1. crystalline HfTaC2 on amorphous Al2O3: DFT (r2SCAN) (remark: a learned potential made the glass) work function of the parted electrode 3.278 eV, unrelaxed work of separation 1.347 J/m²
2. crystalline Nb3TiN4/a-ZrO2, interfacial oxygen 4.5 nm⁻²: DFT (r2SCAN) (remark: a learned potential made the glass) work function of the parted electrode 6.339 eV
3. largely disordered Sc3Cd/a-ZrO2, interfacial oxygen 2 nm⁻²: DFT (r2SCAN) (remark: a learned potential made the glass) work function of the parted electrode 3.268 eV, unrelaxed work of separation 4.398 J/m²
4. crystalline W3Ta/a-ZrO2, interfacial oxygen 2 nm⁻²: DFT (r2SCAN) (remark: a learned potential made the glass) work function of the parted electrode 4.751 eV, unrelaxed work of separation 4.101 J/m²